DFT results

Q: What does DFT (LDA) give for the (100) surface of Ga4GeSb2Te (space group I-42m) (9.0 Å film)?
A: The electron affinity is 4.3 eV.

Q: What does rVV10 give for a 2D form of ordered Hf0.75Ti0.25S2 (space group R-3m) (thickness 1 layer)?
A: The ionization potential is 6.4 eV.

Q: What does DFT (r2SCAN) give for the (101) surface of Co5InAl4 (space group P4/mmm) (11.1 Å film) (remark: doubtful)?
A: The density of states within about 0.2 eV of the Fermi level is 0.329 states/eV per atom, the spin polarisation near the Fermi level is 12.73 % and the largest spin moment on one atom is 1.933 μB.

Q: What does DFT (PBEsol) give for CoCuAl3(11-20) (space group R3m) (5.5 Å thick film)?
A: The work function is 4.2 eV.

Task: estimate the DFT (r2SCAN) result for PuSb(001) (space group Fm-3m) (6.2 Å thick film).
Answer: magnetic moment 2.5 μB/atom

Q: What does DFT (PBEsol) give for CoPdNi4(11-20) (space group P3m1) (7.6 Å thick film)?
A: The density of states within about 0.2 eV of the Fermi level is 1.508 states/eV per atom, the spin polarisation near the Fermi level is -76.01 % and the largest spin moment on one atom is 1.956 μB.

Task: estimate the DFT (PBEsol) result for NiAgCu2 (space group I4/mmm).
Answer: elastic Debye temperature 335.8 K

Task: estimate the hybrid DFT (HSE06) result for a germanium dopant on a bismuth site (GeBi) (8-fold site) in BaCaZnBi2 (space group Cmc2_1) (1-in-12 replacement).
Answer: computed widest gap near the Fermi level 0.228 eV and computed gap between filled and empty levels 0.000 eV

Task: estimate the PET-MAD-S 1.6+D3(BJ) (machine-learned potential) result for Ca8BiSbTe4Br2 (space group C222).
Answer: transverse speed of sound in a polycrystal 2.394 km/s and elastic Debye temperature 250.3 K

Task: estimate the HSE12s result for WNi3Zn2(110) (space group P4/mmm) (7.5 Å thick film).
Answer: density of states within about 0.2 eV of the Fermi level 0.418 states/eV per atom

Task: estimate the hybrid DFT (HSE06) result for MoIr3(10-10) (space group P6_3/mmc) (14.2 Å thick film) (remark: doubtful: it includes the strain energy of another functional's geometry).
Answer: surface energy 3.2 J/m2

Q: What does DFT (PBEsol) give for Hf4InTe8 (space group R-3m)?
A: The density of states within about 0.4 eV of the Fermi level is 0.351 states/eV per atom.

Q: What does DFT (r2SCAN) give for a neutral vacancy on the selenium sublattice (VSe) in a sheet of ZrSeTe (36-atom supercell) (remark: doubtful)?
A: The work function is 4.8 eV.

Q: What does hybrid DFT (HSE06) give for P substituting for Te (next to 3 Cd and 1 Zn) in CdZn4Se2Te3 (space group Cm) (1 in 9) (remark: doubtful: it includes the strain energy of another functional's geometry)?
A: The substitution energy is 1.4 eV.

Q: What does r²SCAN+D3(BJ) give for a scandium dopant on a magnesium site (ScMg) in MgMo3S4 (space group P-1) (1-in-4 replacement)?
A: The net spin moment of the cell is 1 μB and the largest spin moment on one atom is 0.288 μB.

Task: estimate the B3PW91 result for KCuSe (space group P63/mmc).
Answer: computed widest gap near the Fermi level 1.674 eV and computed gap between filled and empty levels 1.674 eV

Task: estimate the DFT (PBEsol) result for a neutral silicon-on-cobalt antisite defect (SiCo) in Sr2RuCoSi2 (space group P-4m2) (24-atom cell, chemical potentials of the pure elements).
Answer: formation energy 1.1 eV

Q: What does hybrid DFT (HSE06) give for InAlSeS (space group Pnma) (remark: doubtful: it includes the strain energy of another functional's geometry)?
A: The formation energy is -0.8 eV/atom.

Task: estimate the DFT (r2SCAN) result for ordered InP0.75As0.25 (space group P-4m2).
Answer: lattice constant a 4.211 Å and lattice constant c 11.91 Å

Task: estimate the GFN1-xTB (tight binding) result for Si6Ge5C (space group P31m).
Answer: shear modulus (Hill average) 45.40 GPa, Young's modulus (Hill average) 116.8 GPa, energy of mixing from SiC and SiGe in the P63mc structure 36.65 meV/atom, Poisson's ratio (Hill average) 0.286, Vickers hardness (empirical estimate) 6.855 GPa and longitudinal speed of sound in a polycrystal 6.433 km/s

Q: What does MEAM (force field) give for the (10-11) surface of Co4Pd (space group R-3m) (8.8 Å film)?
A: The surface energy is 2.1 J/m2.

Task: estimate the hybrid DFT (HSE06) result for a rhodium dopant on a manganese site (RhMn) in Heusler MnCo2Si (1-in-8 replacement) (remark: doubtful: it includes the strain energy of another functional's geometry).
Answer: substitution energy 0.1 eV

Task: estimate the LDA (VWN) result for the (0001) surface of Sc4HfAl2 (space group R-3m) (21.8 Å film) (remark: doubtful: it includes the strain energy of another functional's geometry).
Answer: surface energy 1.4 J/m2

Q: What does PET-OMat-S (machine-learned potential) give for a neutral vacancy on the zinc sublattice (VZn) (site 2 of 2) in ordered Cd0.5Zn0.5O (space group R3m) (32-atom cell, chemical potentials of the pure elements)?
A: The formation energy is 5.1 eV.